Simulation summary

At the HSE06 on r2SCAN geometries level, the nearest metal to an H on metal at an O vacancy holding two H (charge +2) in Ga2O3 (amorphous) (remark: such values missed their lab check; a learned potential made the glass) shows a ⁷¹Ga nuclear quadrupole coupling constant C_Q (mean absolute value, 8 sites with Ga in that position) of 16.9 MHz, a minimum absolute ⁷¹Ga quadrupolar coupling constant C_Q among 8 sites where that atom is Ga of 11.1 MHz, a ⁷¹Ga nuclear quadrupole coupling constant C_Q (largest absolute value, 8 sites with Ga in that position) of 29.0 MHz, a 1σ dispersion of the absolute quadrupole coupling constant C_Q of gallium-71 over 8 sites occupied by gallium of 6.1 MHz, a mean absolute ⁷¹Ga quadrupolar coupling constant C_Q for the 4 GaO_3H_1 sites of 19.6 MHz and a mean absolute ⁷¹Ga quadrupolar coupling constant C_Q for the 4 GaO_4H_1 sites of 14.3 MHz.